First-principles data

We ran r²SCAN+rVV10 on orthorhombic CdP2(100)/rhombohedral Al2O3(11-23) and found that its W_sep is 0.98 J/m^2, its smallest cross-interface atomic separation is 2.24 Å and its potential step due to the interface dipole is 0.37 eV.

When hexagonal CaAgP(10-10)/tetragonal SnF4(001) is calculated with r²SCAN+rVV10, the W_sep is 1.58 J/m^2, the smallest cross-interface atomic separation is 2.16 Å and the potential step due to the interface dipole is -4.45 eV.

We ran r²SCAN+rVV10 on Pm-3m Ba3SnO(111) on P63/mmc InSe(0001) (remark: this method failed a lab check: work of separation) and found that its W_sep is 1.06 J/m^2.

When R3m MoS2(0001) on Imm2 SrSi6N8(010) is calculated with r²SCAN+rVV10, the W_sep is 0.30 J/m^2, the smallest cross-interface atomic separation is 3.10 Å and the potential step due to the interface dipole is 0.07 eV.

We ran r²SCAN+rVV10 on P2/c ScTaO4(110) on Fm-3m PbSe(110) and found that its W_sep is 0.51 J/m^2, its smallest cross-interface atomic separation is 2.38 Å and its potential step due to the interface dipole is -0.12 eV.

We ran r²SCAN+rVV10 on tetragonal InGaAs2(001) [zincblende (100)]/monoclinic NdSe2(100) and found that its W_sep is 0.93 J/m^2, its smallest cross-interface atomic separation is 2.74 Å and its potential step due to the interface dipole is 0.07 eV.

We ran r²SCAN+rVV10 on Fm-3m TaN(100) on P63mc CdS(11-20) (remark: this method failed a lab check: work of separation) and found that its W_sep is 1.02 J/m^2.

When hexagonal WC(10-11)/orthorhombic Rb2PtS2(011) is calculated with r²SCAN+rVV10 (remark: this method failed a lab check: work of separation), the W_sep is 0.78 J/m^2.

We ran r²SCAN+rVV10 on hexagonal YB2(11-20)/tetragonal Ta2B(001) and found that its W_sep is 3.56 J/m^2, its smallest cross-interface atomic separation is 2.22 Å and its Φ(YB2) − Φ(Ta2B) is -1.99 eV.

We ran r²SCAN+rVV10 on Pm-3m Ni3Ge(110) on P4/mmm TiAlN2(001) [rock salt (100)] and found that its W_sep is 3.50 J/m^2, its smallest cross-interface atomic separation is 1.92 Å and its Φ(Ni3Ge) − Φ(TiAlN2) is 2.86 eV.

We ran r²SCAN+rVV10 on orthorhombic FeSe2(101)/tetragonal InGaAs2(001) [zincblende (100)] and found that its W_sep is 0.90 J/m^2, its smallest cross-interface atomic separation is 2.50 Å and its potential step due to the interface dipole is 0.32 eV.

We ran r²SCAN+rVV10 on cubic YNiBi(110)/cubic CdTe(110) and found that its W_sep is 1.42 J/m^2, its smallest cross-interface atomic separation is 2.64 Å and its potential step due to the interface dipole is -0.33 eV.

When tetragonal Ba4Sb2O(001)/tetragonal In2S3(001) is calculated with r²SCAN+rVV10, the W_sep is 0.78 J/m^2, the smallest cross-interface atomic separation is 2.81 Å and the potential step due to the interface dipole is -1.17 eV.

When stannite-type Cu2CdSnTe4(101)/t-HfO2(101) is calculated with r²SCAN+rVV10, the W_sep is 0.55 J/m^2, the smallest cross-interface atomic separation is 2.02 Å and the potential step due to the interface dipole is 0.40 eV.

When Tl(0001) on a TaN-terminated ε-Fe2N-structured Ta2N(10−11) substrate is calculated with r²SCAN+rVV10, the W_sep is 1.39 J/m^2, the adhesion energy Wad (capped at twice the metal's surface energy) is 0.94 J/m^2, the contact angle is 0 degrees and the interfacial separation is 2.24 Å.

When Mg(0001) on a Mo-terminated A15-structured Mo3Si(001) substrate is calculated with r²SCAN+rVV10, the W_sep is 2.24 J/m^2, the adhesion energy Wad (capped at twice the metal's surface energy) is 1.33 J/m^2, the contact angle is 0 degrees and the interfacial separation is 1.83 Å.

When cubic TaIr3(111)/C15 PrPt2(111) is calculated with r²SCAN+rVV10, the W_sep is 3.95 J/m^2, the smallest cross-interface atomic separation is 2.72 Å and the Φ(TaIr3) − Φ(PrPt2) is 1.45 eV.

We ran r²SCAN+rVV10 on rhombohedral KPrTe2(10-14)/tetragonal InGaAs2(112) [zincblende (110)] and found that its W_sep is 0.35 J/m^2, its smallest cross-interface atomic separation is 2.89 Å and its potential step due to the interface dipole is -0.77 eV.

When tetragonal Cu2ZnSiTe4(001)/tetragonal AgAlS2(101) is calculated with r²SCAN+rVV10, the W_sep is 0.61 J/m^2, the smallest cross-interface atomic separation is 2.23 Å and the potential step due to the interface dipole is -0.58 eV.

We ran r²SCAN+rVV10 on cubic CdS(100)/orthorhombic PtGeSe(010) and found that its W_sep is 0.69 J/m^2, its smallest cross-interface atomic separation is 2.83 Å and its potential step due to the interface dipole is -0.51 eV.

When Ag(111) on a N-terminated ε-Fe2N-structured Ta2N(0001) substrate is calculated with r²SCAN+rVV10, the W_sep is 1.33 J/m^2, the adhesion energy Wad (capped at twice the metal's surface energy) is 1.33 J/m^2, the contact angle is 86 degrees and the interfacial separation is 1.99 Å.

We ran r²SCAN+rVV10 on P3121 BaZnO2(0001) on Pmc21 ScAlN2(100) [wurtzite (11-20)] and found that its W_sep is 2.29 J/m^2, its smallest cross-interface atomic separation is 1.90 Å and its potential step due to the interface dipole is -0.15 eV.

We ran r²SCAN+rVV10 on tetragonal Ba2SnO4(001)/monoclinic Al2O3(100) and found that its W_sep is 0.74 J/m^2, its smallest cross-interface atomic separation is 1.93 Å and its potential step due to the interface dipole is -2.72 eV.

We ran r²SCAN+rVV10 on tetragonal InGaSb2(112) [zincblende (110)]/chalcopyrite AgInTe2(110), lattice match 2 and found that its W_sep is 0.94 J/m^2, its min. cross-interface atomic distance is 2.68 Å and its interface dipole barrier is -0.17 eV.